Simulation summary

With r²SCAN, we obtain for HSiTi2 (I4/mcm) a phonon-limited resistivity at 300 K along the best direction in r2SCAN of 14.97 μΩ cm.

With r2SCAN+rVV10, we obtain for B1 CsH a change of the mean refractive index with pressure of 45.98 10⁻³ per GPa, a largest stress-optic coefficient of 22.67 per TPa and a largest acousto-optic figure of merit for longitudinal sound of 36.7 10⁻¹⁵ s³/kg.